1. In2Ga2AlAs5 (space group #160), R3m order with 21% unlike pairs: revPBE+D3(BJ) (remark: doubtful: it includes the strain energy of another functional's geometry) relative energy taking the R3m atomic ordering with 43% unlike-species pairs as zero -0.101 meV atom⁻¹